DFT results

gaseous Y(OH)2 (name: dihydroxoyttrium) was studied in r²SCAN-D4//ωB97X-D3(BJ) (remark: not checked against measurements), where its vertical ionisation energy (VIE) equals 5.68 eV, its adiabatic ionization potential equals 5.60 eV, its vertical EA equals 0.52 eV, its electron affinity E(optimized neutral) − E(optimized anion) equals 0.57 eV and its vertical photodetachment energy of the anion equals 0.57 eV.

Within CCSD(T)//ωB97X-D3(BJ), gaseous CF2Br2 (name: dibromodifluoromethane) is found to have a vertical ionisation energy (VIE) of 11.04 eV and an adiabatic ionization potential of 10.69 eV.

gaseous Hf(OMe)3 (name: trimethoxohafnium) was studied in CCSD(T)//ωB97X-D3(BJ) (remark: not checked against measurements), where its vertical ionisation energy (VIE) equals 6.20 eV, its adiabatic ionization potential equals 5.96 eV, its vertical EA equals 0.43 eV, its electron affinity E(optimized neutral) − E(optimized anion) equals 0.48 eV and its vertical photodetachment energy of the anion equals 0.50 eV.

Within r²SCAN-D4//ωB97X-D3(BJ), gaseous Se(iPr)Cl (name: chloro(isopropyl)selenium) (remark: not checked against measurements) is found to have a vertical ionisation energy (VIE) of 8.42 eV, an adiabatic ionization potential of 8.33 eV, a vertical EA of 0.23 eV, an electron affinity E(optimized neutral) − E(optimized anion) of 1.58 eV and a vertical photodetachment energy of the anion of 2.82 eV.

gaseous GaBr3(NHMe2) (name: tribromo(dimethylamine)gallium) was studied in r²SCAN-D4//ωB97X-D3(BJ) (remark: not checked against measurements), where its vertical ionisation energy (VIE) equals 9.28 eV, its adiabatic ionization potential equals 9.09 eV, its electron affinity E(optimized neutral) − E(optimized anion) equals 0.99 eV and its vertical photodetachment energy of the anion equals 2.46 eV.

Within ωB97M-V//ωB97X-D3(BJ), gaseous WO3 (name: tungsten trioxide) (remark: not checked against measurements) is found to have a vertical ionisation energy (VIE) of 11.42 eV, an adiabatic ionization potential of 11.04 eV, a vertical EA of 3.37 eV, an electron affinity E(optimized neutral) − E(optimized anion) of 3.60 eV and a vertical photodetachment energy of the anion of 3.97 eV.

Within B2GP-PLYP-D3(BJ)//ωB97X-D3(BJ), gaseous BMe2(OEt) (name: ethoxydimethylborane) (remark: not checked against measurements) is found to have a vertical ionisation energy (VIE) of 10.25 eV and an adiabatic ionization potential of 9.43 eV.

Within r²SCAN-D4//ωB97X-D3(BJ), gaseous AlMe(OSiH3) (name: methyl(siloxo)aluminium) (remark: not checked against measurements) is found to have a vertical ionisation energy (VIE) of 7.56 eV, an adiabatic ionization potential of 6.70 eV, a vertical EA of 0.80 eV, an electron affinity E(optimized neutral) − E(optimized anion) of 1.09 eV and a vertical photodetachment energy of the anion of 1.46 eV.